Computed values

Task: estimate the harmonic transition-state theory on r²SCAN+rVV10//rev-vdW-DF2 result for detachment of the CCHCHCHCH ring from Ir(cyclo[CCHCHCHCH])(CH2CHCHCH2)* on Ir(100), with the ring and Ir(CH2CHCHCH2) both remaining adsorbed (remark: the same calculation in rev-vdW-DF2 missed its lab check on barriers; an adsorbate's ring lies on the surface, and has nearly left its metal).
Answer: log10 of the forward rate constant in s⁻¹ at 200 °C 4.7, log10 of the forward rate constant in s⁻¹ at 300 °C 6.1 and log10 of the forward rate constant in s⁻¹ at 400 °C 7.1

Task: estimate the r²SCAN+rVV10 result for an O atom (in O3; bonded to O, and to Si of the surface) of reacted O3 (turned into CH3O3 (with CH3 from the slab, on Si)) on amorphous SiO2 terminated with 2.1 OSiMe3 and 2.1 OH per nm² (at a coverage of 0.69/nm²) (remark: one small patch, and a learned potential made the glass; the surface is metastable, as it has a lower form; other products may be lower).
Answer: d(O–O) 1.47 Å, O–Si bond length to the surface 1.68 Å and z coordinate relative to the highest non-hydrogen atom of the slab without adsorbate -0.5 Å

Q: What does r²SCAN on HSE06 geometries give for a Cd dopant on a Si site (CdSi) in β-Si3N4 (charge -1, spin 1/2, about Cs symmetry, nucleus: Si with 4 N at 1.73 to 1.74 Å, 3.3 Å from the atom with the most spin, mean of 2 alike)?
A: The spin-up minus spin-down electron count in the atom's Voronoi cell is -0.001 electrons.

Task: estimate the r²SCAN+rVV10 result for Cl-doped 2H-MoSe2 (P63/mmc) with 1.56% of Se sites substituted (5.0×10²⁰ cm⁻³) (bulk van der Waals crystal, ordered neutral dopants, lattice fixed at undoped-host r2SCAN+rVV10 values, 3m site) (remark: not checked against measurements; another form is close in energy, and other methods may prefer it; rough, as the carriers share unlike valleys).
Answer: mean Δa/a_0 (free cell) -0.097 %, relative c-axis expansion expected on cell optimization -0.138 %, lattice strain perpendicular to the c axis upon cell relaxation -0.077 %, doping-induced linear strain coefficient β (ε = βN) -1.92 Å^3 and calculated energy gap change attributable purely to doping-induced lattice strain -0.006 eV